formula  symmetry  case  theory  remark  specific surface energy [J/m²]
ScAuCuGa  F-43m, No. 216  (110) surface plane, d_slab = 4.5 Å  r²SCAN+SOC  doubtful: it includes the strain energy of another functional's geometry  1.24